Simulation summary

Compound	Space group	Functional	Calculated band gap [eV]
Bi<sub>2</sub>HgO<sub>2</sub>S<sub>2</sub>	C2/m, no. 12	HSE06	2.52